Simulation summary

* PbTa2V2O11 (space group R-3m), holes: HSE06 + SOC maximum power factor per unit relaxation time (PF/τ) at 300 K 12 ×10¹⁰ W/(m K² s), maximum power factor per unit relaxation time (PF/τ) at 600 K 22 ×10¹⁰ W/(m K² s), maximum power factor per unit relaxation time (PF/τ) at 900 K 29 ×10¹⁰ W/(m K² s)
* PdP<sub>2</sub>O<sub>6</sub> (space group C2/c), positive charge carriers (holes): HSE06 + SOC (remark: The holes are so heavy that they may hop rather than move in bands, which the calculation assumes) maximum power factor per unit relaxation time (PF/τ) at 300 K 13 ×10¹⁰ W/(m K² s), maximum power factor per unit relaxation time (PF/τ) at 600 K 9.3 ×10¹⁰ W/(m K² s), maximum power factor per unit relaxation time (PF/τ) at 900 K 7.1 ×10¹⁰ W/(m K² s)
* CuGaSeS (space group I212121), holes: r²SCAN + SOC (remark: The undoped crystal's own electrons and holes change the coefficient by 10 μV/K or more up to 10¹⁸ per cm³ at 900 K, and the second set's often at heavier doping and lower temperature too. Those values hang on the gap, and on giving electrons and holes the same relaxation time. r2SCAN usually makes a gap too narrow. HSE06 gives these bands a gap of 1.72 eV) maximum power factor per unit relaxation time (PF/τ) at 300 K 14 ×10¹⁰ W/(m K² s), maximum power factor per unit relaxation time (PF/τ) at 600 K 43 ×10¹⁰ W/(m K² s), maximum power factor per unit relaxation time (PF/τ) at 900 K 64 ×10¹⁰ W/(m K² s)
* GaLiSi (space group F-43m), positive charge carriers (holes): HSE06 + SOC maximum power factor per unit relaxation time (PF/τ) at 300 K 17 ×10¹⁰ W/(m K² s), maximum power factor per unit relaxation time (PF/τ) at 600 K 45 ×10¹⁰ W/(m K² s), maximum power factor per unit relaxation time (PF/τ) at 900 K 76 ×10¹⁰ W/(m K² s)
* BiSr<sub>2</sub>SbO<sub>6</sub> (space group C2/m), electron transport: r²SCAN + SOC maximum power factor per unit relaxation time (PF/τ) for Seebeck magnitudes ≥ 100 μV/K at 300 K 5.7 ×10¹⁰ W/(m K² s), maximum power factor per unit relaxation time (PF/τ) for Seebeck magnitudes ≥ 100 μV/K at 600 K 27 ×10¹⁰ W/(m K² s)
* MgSiP<sub>2</sub> (space group Pna2<sub>1</sub>), electron transport: HSE06 + SOC maximum power factor per unit relaxation time (PF/τ) at 300 K 29 ×10¹⁰ W/(m K² s), maximum power factor per unit relaxation time (PF/τ) at 600 K 61 ×10¹⁰ W/(m K² s), maximum power factor per unit relaxation time (PF/τ) at 900 K 80 ×10¹⁰ W/(m K² s)
* Ga3AlP4 (space group I-42m), electrons: r²SCAN + SOC maximum power factor per unit relaxation time (PF/τ) for Seebeck magnitudes ≥ 100 μV/K at 600 K 42 ×10¹⁰ W/(m K² s)
* VAgTeO<sub>6</sub> (space group P-31c), electron transport: r²SCAN + SOC (remark: The undoped crystal's own electrons and holes change the coefficient by 10 μV/K or more up to 10¹⁹ per cm³ at 300 K, up to 10²⁰ at 600 K and up to 10²⁰ at 900 K, and the second set's often at heavier doping and lower temperature too. Those values hang on the gap, and on giving electrons and holes the same relaxation time. r2SCAN usually makes a gap too narrow. HSE06 gives these bands a gap of 1.08 eV) maximum power factor per unit relaxation time (PF/τ) at 300 K 7.3 ×10¹⁰ W/(m K² s), maximum power factor per unit relaxation time (PF/τ) at 600 K 14 ×10¹⁰ W/(m K² s), maximum power factor per unit relaxation time (PF/τ) at 900 K 15 ×10¹⁰ W/(m K² s)